Simulation summary

formula & symmetry & functional & result \\
\hline
KNi5SiAs2 & P4/mmm & r²SCAN & ΔE$_f$ -0.47 eV per atom \\
orthorhombic TaNaO$_3$ & Cmcm, No. 63 & r²SCAN & net magnetic moment μ 0.00 μB per atom \\